[DFT (r2SCAN)] Ba5Al2Ge7 (No. 12): elastic constant C11 = 72.2 GPa, elastic constant C12 = 22.1 GPa, elastic constant C13 = 22.9 GPa, elastic constant C22 = 77.0 GPa, elastic constant C23 = 23.8 GPa, elastic constant C33 = 81.5 GPa
[DFT (r2SCAN)] Y5PdZn4 (P4/mmm): average QTAIM charge of Y = 1.51 e, average QTAIM charge of Pd = -1.78 e, average QTAIM charge of Zn = -1.45 e